Calculated properties

ordered Hf0.5Zr0.5O2 [Pc], silicon-oxygen pair (Si_Hf–O_i), polar orthorhombic phase, Hf and Zr in alternate (001) planes, charge -1, spin 1/2, about C1 symmetry, nucleus: Hf with 7 O at 2.04 to 2.22 Å, 3.42 Å from the atom with the most spin; HSE06 (remark: this charge is never the stable one; the isotropic part lacks core polarization); ¹⁷⁷Hf principal hyperfine coupling constant (smallest in magnitude) -6.89 MHz; ¹⁷⁷Hf HFC principal value A_ii (second largest in magnitude) -10.1 MHz; ¹⁷⁷Hf principal hyperfine coupling constant (largest in magnitude) -10.8 MHz
hafnium orthosilicate [I4_1/amd], yttrium-yttrium pair (Y_Hf–Y_Hf), charge 0, spin 1, about C2h symmetry, nucleus: Hf with 8 O at 2.10 to 2.30 Å, 4.14 Å from the atom with the most spin, mean of 2 alike; HSE06 (remark: the isotropic part lacks core polarization); ¹⁷⁷Hf principal hyperfine coupling constant (smallest in magnitude) -1.01 MHz; ¹⁷⁷Hf HFC principal value A_ii (second largest in magnitude) -1.31 MHz; ¹⁷⁷Hf principal hyperfine coupling constant (largest in magnitude) -1.40 MHz
monoclinic HfO2 [P21/c], Mg on Hf's site next to S on O's site, charge -1, spin 1/2, on the O site with 3 Hf at a mean 2.08 Å, about C1 symmetry, nucleus: Hf with 6 O at 2.09 to 2.22 Å and 1 S at 2.47 Å, 2.47 Å from the atom with the most spin; HSE06 (remark: this charge is never the stable one; the isotropic part lacks core polarization); ¹⁷⁷Hf principal hyperfine coupling constant (smallest in magnitude) -13.9 MHz; ¹⁷⁷Hf HFC principal value A_ii (second largest in magnitude) -14.1 MHz; ¹⁷⁷Hf principal hyperfine coupling constant (largest in magnitude) -15.8 MHz